Calculated properties

orthorhombic strontium iron oxide (Sr3Fe2O5) (Immm, no. 71) by PBEsol => bulk modulus K 103 GPa
monoclinic In3NPAs (Cm, no. 8) by PBE => bulk modulus K 67 GPa
Al5In3Ga2As10 (Pm) by PET-OMAD-S+D3(BJ) (machine-learned potential) => bulk modulus K 67 GPa
monoclinic Zn4TeS2Se (Pm, no. 6) by Stillinger-Weber (force field) => bulk modulus K 86 GPa
monoclinic barium zinc bismuth antimonide (Ba4Zn2BiSb3) (Cm, no. 8) by PET-OMAD-S (machine-learned potential) => bulk modulus K 32 GPa
ZrTi4N5 (Immm) by SevenNet-l3i5 (machine-learned potential) => bulk modulus K 281 GPa
InB5N6 (Cm) by MACE-MPA-0 (machine-learned potential) => bulk modulus K 180 GPa
monoclinic Cd4Zn2Se3Te3 (Cm, no. 8) by PET-MAD-S 1.6 (machine-learned potential) => bulk modulus K 45 GPa